When substitutional P on the Si site in sinoite (disilicon dinitride oxide) (charge 0, spin 1/2, about C1 symmetry, nucleus: Si with 1 O at 1.63 Å and 3 N at 1.71 to 1.72 Å, 2.98 Å from the atom with the most spin) is calculated with hybrid DFT (HSE06) (remark: this charge is never the stable one), the spin density integrated over the atom's Voronoi cell is 0.012 electrons, the s-projected spin magnetization within the atom's PAW sphere is -0.001 electrons, the integrated p spin density inside the atomic PAW sphere is 0.002 electrons and the N$_{d}$↑ − N$_{d}$↓ in the atom's PAW sphere is 0.004 electrons.